DFT-PBEsol run on CeNiBC in P4/nmm, #129 finished: energy to lift an f electron into the empty bands, in the Hubbard-I limit = 0.5 eV
DFT-PBEsol run on YbBiO4 in P2/c finished: energy to lift an f electron into the empty bands, in the Hubbard-I limit = 5.3 eV
DFT-PBEsol run on LaYbSb in I4/mmm, #139 finished: energy to lift an f electron into the empty bands, in the Hubbard-I limit = 0.4 eV
DFT-PBEsol run on Eu2O3 in R-3c finished: energy to lift an f electron into the empty bands, in the Hubbard-I limit = 7.5 eV
DFT-PBEsol run on EuB2O3F2 in P31m, #157 finished: energy to lift an f electron into the empty bands, in the Hubbard-I limit = 4.1 eV
DFT-PBEsol run on C-type Yb2Si2O7 finished: energy to lift an f electron into the empty bands, in the Hubbard-I limit = 8.1 eV
DFT-PBEsol run on Eu2SiO4 in C2/m finished: energy to lift an f electron into the empty bands, in the Hubbard-I limit = 2.2 eV
DFT-PBEsol run on EuHf(BO3)2 in R-3, #148 finished: energy to lift an f electron into the empty bands, in the Hubbard-I limit = 3.4 eV
DFT-PBEsol run on Eu2MgPBr3 in P-3m1, #164 finished: energy to lift an f electron into the empty bands, in the Hubbard-I limit = 2.2 eV
DFT-PBEsol run on Eu3BO6 in Cmc21 finished: energy to lift an f electron into the empty bands, in the Hubbard-I limit = 7.7 eV
DFT-PBEsol run on SmAg2Ge2 in I4/mmm finished: energy to lift an f electron into the empty bands, in the Hubbard-I limit = 6.1 eV
DFT-PBEsol run on NaEuMo2O8 in I-4m2, #119 finished: energy to lift an f electron into the empty bands, in the Hubbard-I limit = 8.2 eV
DFT-PBEsol run on Sm2CuIn3 in Pmm2, #25 finished: energy to lift an f electron into the empty bands, in the Hubbard-I limit = 5.6 eV
DFT-PBEsol run on EuFe2P2 in I4/mmm, #139 finished: energy to lift an f electron into the empty bands, in the Hubbard-I limit = 0.2 eV